* amorphous InGaZnO4 of low density (4.75 g/cm³), Ga atom (bonded to 4 O; 4.00 Å from the defect) at an O vacancy (charge 0; the missing O was bonded to 3 In; nearest metals In at 1.8 Å, In at 1.9 Å, In at 2.3 Å, Ga at 3.2 Å and Zn at 3.6 Å): HSE06 on r²SCAN geometries (remark: such values missed their lab check; a learned potential made the glass) quadrupole coupling C_Q of ⁷¹Ga 11.7 MHz